DFT results

* bcc Na, substitutional Ti dopant, 1 out of 32: DFT (PBEsol) electronic density of states near the Fermi level (within about 0.4 eV) 0.581 states/eV per atom, spin polarisation in the vicinity of the Fermi level 19.21 %, maximum local spin moment 2.474 μ_B
* Ti2MoC3 [Pnma]: DFT (PBEsol) electronic density of states near the Fermi level (within about 0.4 eV) 0.350 states/eV per atom
* PtFeO2, (11-20)-cut slab, approximately 8 Å thick, indexed in the ordered unit cell, with Ni on the outermost Fe sites: vdW-DF2 net magnetization 0.23 μB per atom
* W2Sb3 [C2/m]: SOGGA cell volume per atom 20.6 Å³ per atom
* hcp Ru [P63/mmc], substitutional Fe dopant, 1 out of 36: r2SCAN meta-GGA electronic density of states near the Fermi level (within about 0.4 eV) 0.771 states/eV per atom, spin polarisation in the vicinity of the Fermi level -0.26 %, total magnetization of the cell 2.039 μ_B, maximum local spin moment 2.861 μ_B
* K3In2Br5 (110) [I4/mmm], 13.0 Å thin film: r2SCAN meta-GGA calculated direct band gap 2.869 eV
* LaNiRuAl2 [P4/nmm]: SevenNet-l3i5 (machine-learned potential) cell volume per atom 18.2 Å³ per atom
* TiMnO4 (001) [P2/c], 9.7 Å thin film: HSE06 hybrid DFT (remark: not the ground state) ionization potential (IP) 8.03 eV
* Hf2CSb [R-3m], N substituting for C, 1 in 7: DFT (PBEsol) substitution energy E_sub -1.26 eV
* Pd5Se (100) [C2/m], 15.4 Å thin film: HSE06 hybrid DFT electron work function 5.22 eV
* TaV5C4, (100)-cut slab, approximately 12 Å thick, indexed in the ordered unit cell, with W on the outermost V sites: HISS+SOC electron work function 4.41 eV
* VNi2Si3 [P-4m2]: PET-OMat-S (machine-learned potential) isotropic shear modulus μ (Hill approximation) 66.10 GPa, VRH-averaged elastic modulus E 174.2 GPa, elastic stiffness c11 250.0 GPa, elastic stiffness c12 97.65 GPa, elastic stiffness c13 125.5 GPa, elastic stiffness c33 239.3 GPa
* InGa2AlP4 [I-4], Sn substituting for Al, 1 in 5: r2SCAN meta-GGA substitution energy E_sub 2.56 eV
* La2Pd3ZnGe4 [C222], In atom occupying a Ge lattice site (site 2 of 3), 1 out of 12: HSEsol electronic density of states near the Fermi level (within about 0.4 eV) 0.331 states/eV per atom
* KHBr2 [I4/mcm], S atom occupying a Br lattice site, 1 out of 16: HSE06 hybrid DFT unit cell dimension a 7.400 Å, lattice parameter c 8.519 Å, avg. dopant–NN distance 1.372 Å, relative change in mean atomic volume 0.918 %
* YScAsTe [R3m], (11-20) surface, 10.0 Å film: HSE06 hybrid DFT electron work function 3.36 eV